Simulation summary

We ran AM05 on Al$_{2}$CoCu$_{4}$ [R-3m, No. 166] and found that its near-Fermi-level density of states (DOS, window half-width ≈ 0.2 eV) is 0.487 states/eV per atom, its spin polarization P close to the Fermi level is -12.07 % and its highest spin moment of any atom is 0.612 μB.